{"formula": "WMoSe₃Te", "sg": "P3m1", "case": "neutral selenium antisite on the tungsten site, supercell size: 24 atoms", "xc": "rev-vdW-DF2", "average outward movement of the atoms coordinating the defect site [Å]": 0.196, "max. displacement of host atoms [Å]": 0.367}
{"formula": "AuCd-type MoPt", "case": "(1 0 0) surface, 11.2 Å thick", "xc": "PBE", "DOS near E_F (about ±0.2 eV) [states/eV per atom]": 0.969}
{"formula": "PbCdSSe", "sg": "R3m", "case": "neutral sulfur antisite on the selenium site, supercell size: 28 atoms", "xc": "HSE06@PBE", "calculated maximum bandgap in the neighbourhood of the Fermi energy [eV]": 1.317, "calculated HOMO-LUMO gap [eV]": 1.317}
{"formula": "cubic BaSnO3", "sg": "Pm-3m", "case": "Rb substituting for Ba, 1 in 7", "xc": "mBJ", "calculated maximum bandgap in the neighbourhood of the Fermi energy [eV]": 2.581, "calculated HOMO-LUMO gap [eV]": 0.000, "observed": "undoped BaSnO3 (perovskite, Pm-3m): band gap = 3.1 eV"}